When cubic Cu2YMg (space group Fm-3m, #225) is calculated with WC, the electronic density of states near the Fermi level (within about 0.2 eV) is 0.790 states/eV per atom and the average Fermi velocity is 4.609 10⁵ m/s. We ran r2SCAN+rVV10 on trigonal Ge5Sn (space group P3m1, #156) and found that its electronic density of states near the Fermi level (within about 0.2 eV) is 0.032 states/eV per atom. We ran HSE06 on monoclinic AgFrF5 (space group C2/m, #12) (biaxial ε_∥ = +1%, (010) plane) and found that its electronic density of states near the Fermi level (within about 0.2 eV) is 0.060 states/eV per atom. We ran MS2 on CaRuPdIn (space group F-43m) and found that its electronic density of states near the Fermi level (within about 0.2 eV) is 0.614 states/eV per atom and its average Fermi velocity is 4.727 10⁵ m/s. We ran LDA on tetragonal Ta4N3 (space group I4/mmm, #139) (+2.4% strain applied along the [001] axis) and found that its electronic density of states near the Fermi level (within about 0.2 eV) is 0.307 states/eV per atom, its strain energy per atom is 12.54 meV per atom and its uniaxial stress σ (positive in tension) is 14.19 GPa. When trigonal Sb3AlN3P (space group P3m1, #156) (using the In3AlN3P cell parameters) is calculated with LDA, the electronic density of states near the Fermi level (within about 0.2 eV) is 0.361 states/eV per atom. We ran HSE06 on monoclinic Ba2N2F (space group C2/c, #15) (+2% (001) biaxial strain, out-of-plane dimension fixed) (remark: doubtful: a missing or small moment may come from starting with too little spin, or none) and found that its electronic density of states near the Fermi level (within about 0.2 eV) is 0.151 states/eV per atom. We ran LDA on tetragonal SnNi5Sb (space group P4/mmm, #123) (using the Pt5SnSb cell parameters) and found that its electronic density of states near the Fermi level (within about 0.2 eV) is 0.739 states/eV per atom. We ran r²SCAN on hexagonal Cu3Ni2Sr (space group P6/mmm, #191) (remark: doubtful) and found that its electronic density of states near the Fermi level (within about 0.2 eV) is 0.500 states/eV per atom. We ran HSEsol on trigonal Al2BaH2 (space group P-3m1, #164) and found that its electronic density of states near the Fermi level (within about 0.2 eV) is 0.036 states/eV per atom, its Voigt–Reuss–Hill shear modulus is 41.22 GPa, its VRH-averaged elastic modulus E is 94.52 GPa, its second-order elastic constant C11 is 126.3 GPa, its second-order elastic constant C12 is 22.84 GPa and its second-order elastic constant C13 is 21.36 GPa. We ran LDA on Hf3NbCN3 (space group Pmmm) and found that its electronic density of states near the Fermi level (within about 0.2 eV) is 0.292 states/eV per atom. We ran rev-vdW-DF2 on tetragonal Mo5Nb2Ta (space group I4/mmm, #139) and found that its electronic density of states near the Fermi level (within about 0.2 eV) is 0.538 states/eV per atom. When B1 InN is calculated with optB88-vdW, the electronic density of states near the Fermi level (within about 0.2 eV) is 0.158 states/eV per atom and the average Fermi velocity is 2.732 10⁵ m/s. We ran PBEsol+SOC on cubic Ag3Cu (space group Pm-3m, #221) (using the PdAg3 cell parameters) and found that its electronic density of states near the Fermi level (within about 0.2 eV) is 0.272 states/eV per atom. When hexagonal SnNi3 (space group P6_3/mmc, #194) (biaxial ε_∥ = +1.6%, (0001) plane) is calculated with PBEsol, the electronic density of states near the Fermi level (within about 0.2 eV) is 0.633 states/eV per atom, the strain energy per atom is 6.400 meV per atom and the mean in-plane normal stress in the tension-positive convention is 4.920 GPa. When tetragonal Al2ZnW (space group I-4m2, #119) is calculated with WC, the electronic density of states near the Fermi level (within about 0.2 eV) is 0.142 states/eV per atom. When tetragonal ZrMgSb (space group P4/nmm, #129) is calculated with rSCAN, the electronic density of states near the Fermi level (within about 0.2 eV) is 0.288 states/eV per atom. We ran PBEsol on tetragonal MoTi2B2 (space group P4/mbm, #127) and found that its electronic density of states near the Fermi level (within about 0.2 eV) is 0.500 states/eV per atom, its Voigt–Reuss–Hill shear modulus is 163.2 GPa, its VRH-averaged elastic modulus E is 397.1 GPa, its second-order elastic constant C11 is 475.1 GPa, its second-order elastic constant C12 is 129.2 GPa and its second-order elastic constant C13 is 125.3 GPa. We ran MS0 on L21 Fe2MnSi (-1.5% strain applied along the [001] axis) and found that its electronic density of states near the Fermi level (within about 0.2 eV) is 0.364 states/eV per atom, its average Fermi velocity is 2.148 10⁵ m/s, its spin polarisation in the vicinity of the Fermi level is 99.97 %, its largest on-site spin moment is 2.556 μ_B, its strain energy per atom is -26.31 meV per atom and its uniaxial stress σ (positive in tension) is 2.384 GPa. When orthorhombic MoWTa2As4 (space group Amm2, #38) is calculated with LDA, the electronic density of states near the Fermi level (within about 0.2 eV) is 0.426 states/eV per atom. When NbPt2 (space group Immm) (+2% uniaxial strain along [010]) is calculated with HISS, the electronic density of states near the Fermi level (within about 0.2 eV) is 0.386 states/eV per atom, the average Fermi velocity is 8.455 10⁵ m/s, the strain energy per atom is 4.525 meV per atom and the uniaxial stress σ (positive in tension) is 4.921 GPa. When rhombohedral W5Nb2 (space group R-3m, #166) is calculated with rev-vdW-DF2, the electronic density of states near the Fermi level (within about 0.2 eV) is 0.407 states/eV per atom. When tetragonal Al5CuLa (space group P4/mmm, #123) is calculated with r²SCAN, the electronic density of states near the Fermi level (within about 0.2 eV) is 0.334 states/eV per atom. When monoclinic MoNbSi4 (space group C2/m, #12) (4.5 GPa) is calculated with AM05, the electronic density of states near the Fermi level (within about 0.2 eV) is 0.278 states/eV per atom. We ran LDA on orthorhombic Pb3Ge5 (space group Amm2, #38) (biaxial ε_∥ = +2.25%, (010) plane) and found that its electronic density of states near the Fermi level (within about 0.2 eV) is 0.162 states/eV per atom, its strain energy per atom is 8.426 meV per atom and its mean in-plane normal stress in the tension-positive convention is 2.025 GPa. When tetragonal ZnMgSr2 (space group P4/mmm, #123) (shear strain of +1.12% between the [100] and [001] directions) is calculated with PBEsol+SOC, the electronic density of states near the Fermi level (within about 0.2 eV) is 0.752 states/eV per atom, the average Fermi velocity is 4.258 10⁵ m/s, the strain energy per atom is 0.281 meV per atom and the shear stress τ is 0.254 GPa. We ran PBEsol on tetragonal Ru5TiSi4 (space group P4/mmm, #123) and found that its electronic density of states near the Fermi level (within about 0.2 eV) is 0.224 states/eV per atom, its Voigt–Reuss–Hill shear modulus is 114.7 GPa, its VRH-averaged elastic modulus E is 301.0 GPa, its second-order elastic constant C11 is 486.5 GPa, its second-order elastic constant C12 is 142.8 GPa and its second-order elastic constant C13 is 164.0 GPa. When tetragonal Ru3Ir5 (space group P4/mmm, #123) is calculated with HSE06 (remark: doubtful), the electronic density of states near the Fermi level (within about 0.2 eV) is 0.654 states/eV per atom. When rhombohedral Cu3Zr2Si (space group R-3m, #166) is calculated with PBEsol, the electronic density of states near the Fermi level (within about 0.2 eV) is 0.883 states/eV per atom, the spin polarisation in the vicinity of the Fermi level is 9.76 %, the Voigt–Reuss–Hill shear modulus is 75.26 GPa, the VRH-averaged elastic modulus E is 193.8 GPa, the second-order elastic constant C11 is 255.1 GPa and the second-order elastic constant C12 is 106.5 GPa. We ran LAK on Ag2AuIn (space group P4/mmm) and found that its electronic density of states near the Fermi level (within about 0.2 eV) is 0.298 states/eV per atom and its average Fermi velocity is 12.07 10⁵ m/s. When orthorhombic TaH (space group Cccm, #66) is calculated with r2SCAN-L, the electronic density of states near the Fermi level (within about 0.2 eV) is 0.235 states/eV per atom and the average Fermi velocity is 6.419 10⁵ m/s. When trigonal PbAuAs (space group P3m1, #156) (using the AuSnAs cell parameters) is calculated with r²SCAN, the electronic density of states near the Fermi level (within about 0.2 eV) is 0.446 states/eV per atom and the average Fermi velocity is 10.06 10⁵ m/s.